Calculated properties

compound & space group & system & method & remark & result \\
\hline
polar Pca2₁ phase of ZrO$_{2}$ with 6.25 cat.% Tm and compensating vacancies on 1.56% of O sites & - & zero external stress, random alloy modelled by one Zr$_{30}$Tm$_{2}$O$_{63}$ SQS & r2SCAN+rVV10 & - & ECN(Tm) 6.4; average bond length l$_{av}$ of Tm 2.241 Å; ECN(Zr) 6.6; average bond length l$_{av}$ of Zr 2.144 Å; ECN(O) 3.4; average bond length l$_{av}$ of O 2.147 Å \\
MgO & Fm-3m & Hg on Mg's site, charge +2, spin 1, about Oh symmetry, nucleus: Mg with 6 O at 2.03 to 2.13 Å, 4.29 Å from the atom with the most spin, mean of 6 alike & DD-PBE0 on HSE06 geometries & - & ²⁵Mg nuclear quadrupole coupling constant 2.19 MHz; net spin within the atom's Voronoi cell 0.007 electrons \\
the reaction AlHI* → AlI* + H* on Al-terminated D023-ZrAl3(110) & - & - & harmonic transition-state theory on optB88-vdW//rev-vdW-DF2 & the same calculation in rev-vdW-DF2 missed its lab check on barriers & decadic logarithm of the forward rate coefficient in s⁻¹ at 200 °C 10.6; decadic logarithm of the forward rate coefficient in s⁻¹ at 300 °C 11.2; decadic logarithm of the forward rate coefficient in s⁻¹ at 400 °C 11.5; log10 of the backward rate constant in site⁻¹ s⁻¹ at 300 °C and unit coverages 11.9 \\
the reaction Mo(CH2CHCH2)Cp(CO)2* → Mo(cyclo[CCHCHCHCH])(CH2CHCH2)(CO)2* + H* on Mo(321) precovered with 1.8 CH2CHCH2 per nm² & - & 1.67 nm² cell & harmonic transition-state theory on optB88-vdW//rev-vdW-DF2 & the same calculation in rev-vdW-DF2 missed its lab check on clean surfaces' barriers; the layer rearranges into a higher form than its reference, and a lower one may exist; an adsorbate's ring lies on the surface, and has nearly left its metal; the search may have missed a lower arrangement of the layer; may be too fast, as any rise to the separated fragments isn't counted & decadic logarithm of the forward rate coefficient in s⁻¹ at 200 °C 3.6; decadic logarithm of the forward rate coefficient in s⁻¹ at 300 °C 5.3; decadic logarithm of the forward rate coefficient in s⁻¹ at 400 °C 6.4 \\
Si(100)-(2×1):Cl with Cl–Si–Si–Cl dimers & - & C atom (in C13H17HfO; bonded to 3 H and O) of reacted Hf(MeCp)2Me(OMe) (split into C13H17ClHfO (with Cl from the slab, with no bond to the surface) and CH3 (on Si)), surface coverage 0.42 nm⁻² & r2SCAN ΔSCF on r2SCAN+rVV10 geometries & its lab check passed, but had no case like this; other products may be lower & C 1s core-level binding energy (CLBE, from the surface's pre-adsorption vacuum level, aligned to one measured peak) 291.25 eV \\
an O vacancy with added H near the interface of amorphous Al2O3 on SnO(001) & - & 2.7 Å into the SnO from interface 1 & r2SCAN+rVV10 & one site in one model; includes a wider rearrangement of the stack; the passivant doesn't stay bonded at the defect; an unsure charge correction; its depth differs with its charge; not checked against measurements & E$_{b}$,H (positive if bound) w.r.t. interstitial H 5.3 Å into SnO at E$_{F}$ = E$_{V}$(SnO) 1.58 eV; E$_{b}$ (positive = bound) vs. H_i at 5.3 Å depth in SnO, E$_{F}$ = (E$_{V}$ + E$_{C}$)/2 of SnO 1.58 eV; E$_{b}$ (positive = bound) vs. H_i at 5.3 Å depth in SnO, E$_{F}$ = E$_{CBM}$ of SnO 1.58 eV \\
interstitially incorporated Na in amorphous W$_{39}$Si$_{23}$N$_{38}$ & - & starting positions at the largest voids, after relaxation, mean over sites & r2SCAN & not checked against measurements; a learned potential made the glass; the glass settled further at some sites & solution energy with respect to elemental bulk Na -0.39 eV \\
BiSbTe$_{3}$ & No. 10 & P interstitial, atomically ordered alloy, each species in equilibrium with its pure elemental phase & r2SCAN+rVV10 with HSE06 band edges & an unsure finite-size correction; a lower state may be missing; not checked against measurements & defect formation energy E^f for a mid-gap Fermi level 1.95 eV; favoured charge state with the Fermi energy at the middle of the band gap -1 e \\
a-GaZnO (Ga:Zn = 5:1) & - & Ga atom (with a share of the trapped electrons; neighbours O at 1.84, 1.89 and 1.92 Å; nearest metal Ga at 2.38 Å; 2.28 Å from the defect) at interstitial H (charge -1; as a hydroxyl; nearest metals Ga at 2.3 Å, Ga at 2.4 Å, Ga at 2.6 Å, Ga at 2.7 Å and Zn at 3.1 Å) & HSE06 on r2SCAN geometries & such values missed their lab check; a learned potential made the glass; metals trap two of the electrons & ⁷¹Ga C_Q -30.1 MHz; η (EFG) 0.51 \\
SiH$_{3}$N(CH$_{3}$)$_{2}$ on Co/Si-terminated CoSi(100) in the presence of preadsorbed N(CH$_{3}$)$_{2}$ (3.4 × 10¹⁴ cm⁻²) & - & surface cell area 1.17 nm² & rev-vdW-DF2 & this method missed its lab check on clean surfaces; the layer rearranges into a higher form than its reference, and a lower one may exist; it may split as it lands; an adsorbed state may be short-lived & coverage-induced change in adsorption energy from the clean surface (positive if weaker) 0.89 eV \\
(101) surface of α-cristobalite SiO$_{2}$ with 4.9 Q³ silanols/nm² & - & band of the O-H stretch of hydrogen-bonded OH bonded to Si (one mode per cell) at the reacting site after the step O-H* + HfCl4 → O-HfCl3* + HCl, cell area 1.6 nm² & PBEsol & not checked against measurements; the product may have lower forms; rough, from few k-points & in-plane IR intensity per cell (x + y) 790 km/mol \\
reaction Hf(N(CH3)2)(NH2)(Cp)* → Hf(HN(CH3)2)Cp(NH)* on Hf/N-terminated HfN(100) & - & - & rev-vdW-DF2 & - & transition-state N–H bond length for the bond being broken 1.26 Å; forming N-H bond distance at the TS 1.34 Å; absolute value of the transition-state imaginary frequency, frozen slab 1205 cm^-1; Bader charge on the adsorbate in the transition state (net) -0.45 e; ZPE difference between transition state and initial state -0.17 eV \\
gas-phase fragmentation of precursor ion GaCl$_{2}$(NiPr$_{2}$)⁺ to product ion GaCl$_{2}$⁺ and neutral NiPr$_{2}$ & - & - & ωB97M-V//ωB97X-D3(BJ) & not checked against measurements; the ion is at best metastable & ΔE of dissociation at 0 K 3.40 eV \\
P on Si's site with added H near the SiO$_{2}$/Si(001) interface, model 3 & - & located in Si, interface 1 at a distance of 7.7 Å & HSE06 & one site in one model; the passivant doesn't stay bonded at the defect; not checked against measurements & passivation energy E$_{pass}$ vs. molecular H$_{2}$ (E$_{F}$ = E$_{v}$ + E$_{g}$/2 of Si, exothermic if negative) 1.16 eV \\
theta-aluminium oxide & - & Si substitutional on Al adjacent to a Si substitutional on Al, charge +1, spin 1/2, on the Al site with 4 O at a mean 1.77 Å and the Al site with 4 O at a mean 1.77 Å, about Cs symmetry, nucleus: O with 3 Al at 1.75 to 1.86 Å, 3.1 Å from the atom with the most spin & HSE06 & this charge is never the stable one & p-projected spin magnetization within the atom's PAW sphere 0.014 electrons \\
a-In–Ga–Zn–O with cation ratio In:Ga:Zn = 5:1:6 & - & random atom, pristine structure & LAK ΔSCF on r2SCAN geometries & not checked against measurements; a learned potential made the glass & mean shift in Zn 2p core-electron binding energy (ΔCEBE) across 14 sites, measured from the zinc average in the defect-free film -0.03 eV; Zn 2p core-level shift (CLS) from the mean Zn 2p BE of the defect-free film, minimum across 14 sites -0.43 eV; shift in Zn 2p core-electron binding energy (ΔCEBE) from the Zn average of the film without defects, maximum of 14 sites 0.59 eV; Zn 2p ΔBE spread (1σ over 14 sites) 0.27 eV; Zn 2p BE shift vs. the defect-free film's Zn mean (average of the 10 sites with 4 O as bonded neighbors) 0.00 eV; Zn 2p BE shift vs. the defect-free film's Zn mean (average of the 4 sites with 5 O as bonded neighbors) -0.11 eV \\
gaseous AsMe2(OtBu) & - & name: (tert-butoxy)dimethylarsine & ωB97M-V//ωB97X-D3(BJ) & not checked against measurements & vertical IE 8.50 eV; first adiabatic ionization energy 7.95 eV \\
clean GaN(10-10) & - & reaction AlCl3(g) → AlCl2* + Cl* (dissociative adsorption; AlCl2 goes to the N atom and Cl to the Ga atom) at two top atoms that face each other across a trough (bare Ga and bare N), 1.32 nm² cell & transition-state theory on rev-vdW-DF2//r2SCAN+rVV10 & r2SCAN+rVV10 missed its lab check on barriers & log10(k/s⁻¹) from the adsorbed state at 700 °C 11.0; log10(k/s⁻¹) from the adsorbed state at 900 °C 11.2; log10(k/s⁻¹) from the adsorbed state at 1100 °C 11.4 \\
a-In–Ga–Zn–O with cation ratio In:Ga:Zn = 1:2:1 & - & O atom (bonded to 1 In and 2 Ga; to 2 In and 2 Ga without the defect; 3.35 Å from the defect) at an O vacancy (charge +2; the missing O was bonded to 1 In and 2 Ga; nearest metals Ga at 2.1 Å, Ga at 2.3 Å, In at 3.2 Å, In at 3.4 Å and Ga at 3.5 Å) & r2SCAN & such values missed their lab check; a learned potential made the glass; the structure isn't a minimum in HSE06; includes a lasting rearrangement of the glass & ¹⁷O quadrupolar coupling constant C_Q 4.83 MHz; η (EFG) 0.85 \\
nitrogen substituting for oxygen near the interface of amorphous HfO$_{2}$ on amorphous InGaZn$_{4}$O$_{7}$ & - & 1.7 Å into the amorphous HfO2 from interface 2, at a site bonded to 3 Hf, Fermi level at the VBM of amorphous InGaZn4O7, against N2 molecules and O2 molecules & HISS & one site in one model; includes a wider rearrangement of the stack; not checked against measurements & formation energy (q = -1) 7.80 eV \\
β-gallia & No. 12 & Cl substitutional on O adjacent to a N substitutional on O, charge +1, spin 1/2, on the O site with 3 Ga at a mean 1.91 Å and the O site with 3 Ga at a mean 1.87 Å, about C1 symmetry, nucleus: Ga with 4 O at 1.82 to 1.88 Å, 3.4 Å from the atom with the most spin & PBEsol on HSE06 geometries & the isotropic part lacks core polarization & Fermi contact term for ⁶⁹Ga -10.4 MHz; anisotropic part (A∥ − a$_{iso}$)/2 of the ⁶⁹Ga hyperfine interaction 0.45 MHz \\
amorphous InGaZnO4 with 6.9 OH per nm² & - & band of the bend of OH bonded to Ga and In (mixed with the Si-O stretch of O bonded to Ga and Si; the higher in wavenumber of 2 such; one mode per cell) at the reacting site after the step O-SiH2(NHtBu)* + H2O → O-SiH2(OH)* + tBuNH2 (earlier: SiH2(NHtBu)2 binds at O-H and loses NHtBu as tBuNH2), 1.2 nm² cell & r2SCAN+rVV10 & one small patch, and a learned potential made the glass; the product may have lower forms & band composition (share of the assigned motion) 51 % \\
reaction Ru(Me-amd)2(CO)2* → Ru(Me-amd)(CO)2* + Me-amd* on Al-terminated RuAl(100) precovered with 4.3 C2H5 per nm² & - & 1.61 nm² cell, Me-amd: N,N'-dimethylacetamidinate & RPBE//rev-vdW-DF2 & the barrier may be too high, as the path starts above the reactants' lowest state; only an estimate, as no saddle converged & E$_{a}$,app (from the gas-phase reactant) 4.31 eV \\
m-hafnium dioxide & - & N substitutional on O adjacent to a N substitutional on O, lowest-energy configuration for each charge state & HSE06 & an unsure charge correction; not checked against measurements & relaxation volume (charge state +4, electron reservoir at the VBM) 9.2 Å³; relaxation volume at charge +4, Fermi level at the bottom of the conduction band 9.4 Å³ \\